{"formula": "InCr2W2O3F9", "sg": "R32", "case": "(10-11) surface", "xc": "r2SCAN+U", "remark": "may be polar", "specific surface energy [J/m^2]": 1.03}
{"formula": "YBeO2F", "sg": "Pnma", "case": "(001) surface", "xc": "DFT-r2SCAN", "remark": "perhaps lowered by a distortion", "specific surface energy [J/m^2]": 0.21}
{"formula": "BaLiAs(20-21) surface", "sg": "P-6m2, hexagonal", "xc": "DFT-r2SCAN", "remark": "may be polar", "specific surface energy [J/m^2]": 0.64}
{"formula": "Al3CuO6", "sg": "P-1, triclinic", "xc": "DFT-r2SCAN", "E_form [eV per atom]": -2.55}